Simulation summary

With PBEsol, we obtain for GaCo2Ge2 (P-3m1) a density of states within about 0.2 eV of the Fermi energy of 0.329 states/eV per atom, a shear modulus (VRH average) of 65.88 GPa, a VRH-averaged elastic modulus E of 173.2 GPa, an elastic stiffness constant C11 of 223.8 GPa, an elastic stiffness constant C12 of 101.3 GPa and an elastic stiffness constant C13 of 109.8 GPa.
With r²SCAN+SOC, we obtain for GaIn3As2Sb2 (C2/m) a density of states within about 0.2 eV of the Fermi energy of 0.483 states/eV per atom.
Calculations on Al3CuTi2 (R-3m) with PBEsol+SOC yield a density of states within about 0.2 eV of the Fermi energy of 0.970 states/eV per atom, a highest spin moment of any atom of 0.181 μ_B and a largest magnitude of the atomic orbital moment μ_L of 0.003 μ_B.
With LDA, we obtain for Ca2CuNiIn4 (Amm2) a density of states within about 0.2 eV of the Fermi energy of 0.410 states/eV per atom.
With HSE06, we obtain for VCsTe3 (C2221) a density of states within about 0.2 eV of the Fermi energy of 0.174 states/eV per atom.
With LDA, we obtain for ordered Sn0.25Si0.75 (P-6m2) a density of states within about 0.2 eV of the Fermi energy of 0.125 states/eV per atom.
With LDA, we obtain for In4BSb5 (Imm2) a density of states within about 0.2 eV of the Fermi energy of 0.056 states/eV per atom.
With r2SCAN, we obtain for PtCuPd4Fe2 (Cmmm) (pressure: 16 GPa) a density of states within about 0.2 eV of the Fermi energy of 0.484 states/eV per atom, a spin polarisation in the vicinity of the Fermi level of -36.49 % and a highest spin moment of any atom of 3.459 μ_B.
Calculations on Au2BaB2 (I4/mmm) (constrained to the BaRh2B2 lattice) with PBEsol yield a density of states within about 0.2 eV of the Fermi energy of 0.389 states/eV per atom, a ħω_p (directional average) of 5.763 eV, an in-plane Drude plasma frequency of 6.465 eV, a free-carrier plasma energy in the c direction of 4.006 eV, a ⟨ρλ⟩ (orientational average) of 11.65 10⁻¹⁶ Ω m² and an in-plane ρ_0 × λ (⊥ c) of 9.284 10⁻¹⁶ Ω m².
With LDA, we obtain for SrRh3Sn2 (P6mm) (on the lattice of CaRh3Sn2) a density of states within about 0.2 eV of the Fermi energy of 0.531 states/eV per atom.
Calculations on Nb4InC2P (P-6m2) with TM yield a density of states within about 0.2 eV of the Fermi energy of 0.423 states/eV per atom.
With r2SCAN, we obtain for RuWHfC (P-6m2) a density of states within about 0.2 eV of the Fermi energy of 0.447 states/eV per atom.
With rMS-RPBEl, we obtain for Ga2Ti6C (P4/mmm) a density of states within about 0.2 eV of the Fermi energy of 0.968 states/eV per atom.
With LDA (VWN), we obtain for Zr3Ti3Ge2P (P-62m) a density of states within about 0.2 eV of the Fermi energy of 0.375 states/eV per atom.
Calculations on SnCu5 (R32) with HSE06 yield a density of states within about 0.2 eV of the Fermi energy of 0.217 states/eV per atom.
With HSE06, we obtain for Ga3In2N4Sb (Cm) a density of states within about 0.2 eV of the Fermi energy of 0.075 states/eV per atom.